Calculations on an O atom (bonded to 3 In and 1 Zn; 2.53 Å from the defect) at an O vacancy (charge +2; the missing O was bonded to 2 In and 1 Zn; nearest metals In at 2.3 Å, Zn at 2.3 Å, In at 2.7 Å, Zn at 2.8 Å and Zn at 2.9 Å) in non-crystalline In-Zn oxide of metal composition In:Zn = 1:3 with r²SCAN (remark: such values missed their lab check; a learned potential made the glass) yield a ¹⁷O C_Q of 1.89 MHz and an electric field gradient asymmetry parameter of 0.84.
With LAK on r2SCAN geometries, we obtain for an O atom (bonded to 3 Ga; 2.91 Å from the defect) at an O vacancy holding one H (charge +1; as H on metal; the missing O was bonded to 1 In and 2 Ga; nearest metals Ga at 1.8 Å, In at 2.2 Å, Ga at 2.3 Å, Ga at 3.4 Å and Ga at 3.7 Å) in amorphous In-Ga oxide (In:Ga = 1:5) (remark: such values missed their lab check; a learned potential made the glass) a ¹⁷O C_Q of 6.29 MHz.
Calculations on an O atom (bonded to 2 In and 1 Ga at 1.81 to 2.19 Å) in non-crystalline In-Ga oxide of metal composition In:Ga = 2:1 (quenched structure 2, no defects) with LAK on r2SCAN geometries (remark: such values missed their lab check; a learned potential made the glass) yield a ¹⁷O C_Q of 5.82 MHz.
With HSE06 on r2SCAN geometries, we obtain for an O atom (bonded to 1 In, 1 Ga and 1 Zn at 1.82 to 2.18 Å) in amorphous 2:1:1 indium-gallium-zinc oxide (quenched structure 1, no defects) (remark: such values missed their lab check; a learned potential made the glass) a ¹⁷O C_Q of 5.04 MHz.
With HSE06 on r2SCAN geometries, we obtain for an O atom (bonded to 2 Ga and 1 Zn; 2.88 Å from the defect) at interstitial H (charge -1; as a hydroxyl; nearest metals Ga at 2.6 Å, Zn at 2.6 Å, Ga at 2.7 Å, Zn at 2.7 Å and In at 3.0 Å) in InGaZnO4 quenched into the amorphous state at 270 K ps⁻¹ (remark: such values missed their lab check; a learned potential made the glass; it may ionize in a larger cell; metals trap two of the electrons, and in HSE06 such forms are almost never as stable as charge +1; includes a lasting rearrangement of the glass) a ¹⁷O C_Q of 5.93 MHz.
With r²SCAN, we obtain for an O atom (bonded to 1 In, 1 Ga and 1 Zn; 3.58 Å from the defect) at interstitial H (charge -1; as a hydroxyl; nearest metals Ga at 2.3 Å, In at 2.5 Å, Ga at 2.6 Å, In at 2.8 Å and Ga at 2.9 Å) in amorphous 1:2:1 indium-gallium-zinc oxide (remark: such values missed their lab check; a learned potential made the glass; it may ionize in a larger cell; metals trap two of the electrons, and in HSE06 such forms are almost never as stable as charge +1; includes a lasting rearrangement of the glass) a ¹⁷O C_Q of 4.52 MHz and an electric field gradient asymmetry parameter of 0.75.
Calculations on an O atom (bonded to 3 Ga; 4.00 Å from the defect) at an O vacancy (charge +2; the missing O was bonded to 3 Ga and 1 Zn; nearest metals Ga at 2.1 Å, Ga at 2.3 Å, Ga at 2.8 Å, Zn at 2.9 Å and Ga at 3.1 Å) in non-crystalline Ga-Zn oxide of metal composition Ga:Zn = 5:1 with r²SCAN (remark: such values missed their lab check; a learned potential made the glass; includes a lasting rearrangement of the glass) yield a ¹⁷O C_Q of 5.72 MHz and an electric field gradient asymmetry parameter of 0.50.
With LAK on r2SCAN geometries, we obtain for an O atom (bonded to 2 In and 2 Zn; 2.83 Å from the defect) at interstitial H (charge +1; as a hydroxyl; nearest metals Zn at 2.3 Å, Zn at 2.5 Å, Zn at 2.5 Å, In at 2.6 Å and In at 2.7 Å) in amorphous 3:1:2 indium-gallium-zinc oxide (remark: such values missed their lab check; a learned potential made the glass) a ¹⁷O C_Q of 3.05 MHz.
With r2SCAN with semicore states, we obtain for an O atom (bonded to 2 In and 2 Ga at 1.87 to 2.30 Å) in amorphous In-Ga-Zn oxide (In:Ga:Zn = 2:2:1) (defect-free, quenched sample 5) (remark: such values missed their lab check; a learned potential made the glass) a ¹⁷O C_Q of -1.78 MHz.
Calculations on an O atom (bonded to 3 In and 1 Zn at 1.99 to 2.54 Å) in amorphous 5:1:3 indium-gallium-zinc oxide (quenched structure 4, no defects) with HSE06 on r2SCAN geometries (remark: such values missed their lab check; a learned potential made the glass; the sign means little, as η is near 1) yield a ¹⁷O C_Q of -2.87 MHz.
With HSE06 on r2SCAN geometries, we obtain for an O atom (bonded to 3 In and 1 Ga at 1.81 to 2.52 Å) in non-crystalline In-Ga oxide of metal composition In:Ga = 3:1 (quenched structure 2, no defects) (remark: such values missed their lab check; a learned potential made the glass) a ¹⁷O C_Q of -3.14 MHz.
With LAK on r2SCAN geometries, we obtain for an O atom (bonded to 4 Ga at 1.98 to 2.15 Å) in a-Ga2O3 (quenched structure 2, no defects) (remark: such values missed their lab check; a learned potential made the glass; the sign means little, as η is near 1) a ¹⁷O C_Q of 2.43 MHz.
Calculations on an O atom (bonded to 1 In and 2 Ga; to 2 In and 2 Ga without the defect; 2.99 Å from the defect) at interstitial H (charge -1; as a hydroxyl; nearest metals Ga at 2.4 Å, Ga at 2.5 Å, Ga at 2.5 Å, Ga at 2.8 Å and In at 2.9 Å) in non-crystalline In-Ga oxide of metal composition In:Ga = 1:1 with r²SCAN (remark: such values missed their lab check; a learned potential made the glass; it may ionize in a larger cell; metals trap two of the electrons, and in HSE06 such forms are almost never as stable as charge +1; includes a lasting rearrangement of the glass) yield a ¹⁷O C_Q of 4.65 MHz and an electric field gradient asymmetry parameter of 0.64.
With HSE06 on r2SCAN geometries, we obtain for an O atom (bonded to 4 Zn; to 2 In and 3 Zn without the defect; 3.83 Å from the defect) at an O vacancy (charge 0; the missing O was bonded to 4 In; nearest metals In at 1.7 Å, In at 1.8 Å, In at 2.5 Å, Zn at 2.9 Å and In at 2.9 Å) in non-crystalline In-Zn oxide of metal composition In:Zn = 1:2 (remark: such values missed their lab check; a learned potential made the glass; includes a lasting rearrangement of the glass) a ¹⁷O C_Q of 2.29 MHz.
Calculations on an O atom (bonded to 2 In and 2 Ga; 3.03 Å from the defect) at an O vacancy (charge 0; the missing O was bonded to 2 In and 2 Ga; nearest metals Ga at 1.8 Å, In at 1.8 Å, Ga at 2.2 Å, In at 2.8 Å and Ga at 3.5 Å) in non-crystalline In-Ga oxide of metal composition In:Ga = 1:2 with LAK on r2SCAN geometries (remark: such values missed their lab check; a learned potential made the glass; includes a lasting rearrangement of the glass) yield a ¹⁷O C_Q of -3.26 MHz.
Calculations on an O atom (bonded to 2 Ga and 1 Zn at 1.80 to 2.02 Å) in non-crystalline Ga-Zn oxide of metal composition Ga:Zn = 2:1 (quenched structure 1, no defects) with LAK on r2SCAN geometries (remark: such values missed their lab check; a learned potential made the glass) yield a ¹⁷O C_Q of 4.65 MHz.
With LAK on r2SCAN geometries, we obtain for an O atom (bonded to 1 Ga and 2 Zn; 2.92 Å from the defect) at interstitial H (charge -1; as a hydroxyl; nearest metals Zn at 2.5 Å, Zn at 2.5 Å, In at 2.6 Å, In at 2.9 Å and In at 3.0 Å) in amorphous In-Ga-Zn oxide (In:Ga:Zn = 4:2:3) (remark: such values missed their lab check; a learned potential made the glass; it may ionize in a larger cell; metals trap two of the electrons, and in HSE06 such forms are almost never as stable as charge +1) a ¹⁷O C_Q of 4.41 MHz.
Calculations on an O atom (bonded to 4 In; 3.44 Å from the defect) at an O vacancy (charge 0; the missing O was bonded to 4 In; nearest metals In at 1.6 Å, In at 1.8 Å, In at 2.2 Å, In at 2.5 Å and In at 3.6 Å) in a-In2O3 with HSE06 on r2SCAN geometries (remark: such values missed their lab check; a learned potential made the glass) yield a ¹⁷O C_Q of -2.01 MHz.
With HSE06 on r2SCAN geometries, we obtain for an O atom (bonded to 1 Ga and 2 Zn; 2.87 Å from the defect) at an O vacancy holding one H (charge -1; as H on metal; the missing O was bonded to 1 Ga and 3 Zn; nearest metals Zn at 1.4 Å, Zn at 1.9 Å, Zn at 2.0 Å, Ga at 2.3 Å and Zn at 3.3 Å) in non-crystalline Ga-Zn oxide of metal composition Ga:Zn = 1:5 (remark: such values missed their lab check; a learned potential made the glass; it may ionize in a larger cell; metals trap two of the electrons, and in HSE06 such forms are almost never as stable as charge +1; the sign means little, as η is near 1) a ¹⁷O C_Q of 4.67 MHz.
With r²SCAN, we obtain for an O atom (bonded to 2 In, 1 Ga and 1 Zn; 2.59 Å from the defect) at an O vacancy (charge 0; the missing O was bonded to 1 In, 1 Ga and 2 Zn; nearest metals Ga at 1.7 Å, In at 1.8 Å, Zn at 1.9 Å, Zn at 2.8 Å and Zn at 2.9 Å) in amorphous 5:1:6 indium-gallium-zinc oxide (remark: such values missed their lab check; a learned potential made the glass) a ¹⁷O C_Q of -2.00 MHz and an electric field gradient asymmetry parameter of 0.35.
Calculations on an O atom (bonded to 1 Ga and 2 Zn; 3.60 Å from the defect) at an O vacancy holding one H (charge -1; as H on metal; the missing O was bonded to 2 Ga and 2 Zn; nearest metals Ga at 1.8 Å, Zn at 2.6 Å, Zn at 2.8 Å, Zn at 3.3 Å and Zn at 3.4 Å) in non-crystalline Ga-Zn oxide of metal composition Ga:Zn = 1:2 with LAK on r2SCAN geometries (remark: such values missed their lab check; a learned potential made the glass; metals trap two of the electrons, and in HSE06 such forms are almost never as stable as charge +1; includes a lasting rearrangement of the glass) yield a ¹⁷O C_Q of 5.20 MHz.
With LAK on r2SCAN geometries, we obtain for an O atom (bonded to 4 Zn; 3.40 Å from the defect) at interstitial H (charge -1; as a hydroxyl; nearest metals Zn at 2.4 Å, Zn at 2.5 Å, Zn at 2.5 Å, Zn at 2.6 Å and Zn at 2.7 Å) in non-crystalline In-Zn oxide of metal composition In:Zn = 1:5 (remark: such values missed their lab check; a learned potential made the glass; metals trap two of the electrons, and in HSE06 such forms are almost never as stable as charge +1; includes a lasting rearrangement of the glass) a ¹⁷O C_Q of -2.03 MHz.
Calculations on an O atom (bonded to 3 In and 1 Zn; 3.64 Å from the defect) at an O vacancy (charge 0; the missing O was bonded to 4 In; nearest metals In at 2.0 Å, In at 2.1 Å, In at 2.3 Å, In at 2.4 Å and In at 3.5 Å) in amorphous In-Zn oxide (In:Zn = 5:1) with r²SCAN (remark: such values missed their lab check; a learned potential made the glass; it may ionize in a larger cell) yield a ¹⁷O C_Q of -2.34 MHz and an electric field gradient asymmetry parameter of 0.12.
With LAK on r2SCAN geometries, we obtain for an O atom (bonded to 2 Ga and 1 Zn at 1.84 to 1.91 Å) in amorphous 1:4:1 indium-gallium-zinc oxide (quenched structure 1, no defects) (remark: such values missed their lab check; a learned potential made the glass) a ¹⁷O C_Q of 4.83 MHz.